First-principles data

| Crystal | Space group | Case | Theory | Remark | Result |
|---|---|---|---|---|---|
| AsSe$_2$ | R$\bar{3}$m | - | r²SCAN+D3(BJ) | - | density of states within about 0.2 eV of the Fermi energy 0.510 states/eV per atom |
| Ta$_2$W$_6$NbMo intermetallic | Amm2 | - | DFT-HSE06 | - | density of states within about 0.2 eV of the Fermi energy 0.374 states/eV per atom |
| MgIr$_2$Al$_2$ intermetallic | Pmmn | - | DFT-HSE06 | - | density of states within about 0.2 eV of the Fermi energy 0.237 states/eV per atom |
| VAl$_2$ intermetallic | I4/mmm | - | DFT (LDA) | not the ground state | density of states within about 0.2 eV of the Fermi energy 1.192 states/eV per atom; ⟨v$_F$⟩ 2.391 10⁵ m/s; largest atomic spin magnetic moment 0.001 μB |
| Ni$_2$CoAl$_3$ intermetallic | P4/mmm | - | DFT (LDA) | - | density of states within about 0.2 eV of the Fermi energy 0.483 states/eV per atom |
| ordered Hf$_{0.2}$Ti$_{0.8}$N | I4/mmm | +2.25% uniaxial deformation along [110], cell otherwise fixed | DFT-PBEsol | - | density of states within about 0.2 eV of the Fermi energy 0.421 states/eV per atom; energy relative to the unstrained structure 8.902 meV atom⁻¹; uniaxial stress (tension positive) 12.17 GPa |
| SbOI3 | C2/m | - | DFT (LDA) | - | density of states within about 0.2 eV of the Fermi energy 0.590 states/eV per atom |
| CoSn$_4$ intermetallic | P4/nbm | +1% biaxial (001) strain at constant perpendicular cell length | DFT-PBEsol | doubtful | density of states within about 0.2 eV of the Fermi energy 0.441 states/eV per atom; energy relative to the unstrained structure 2.643 meV atom⁻¹ |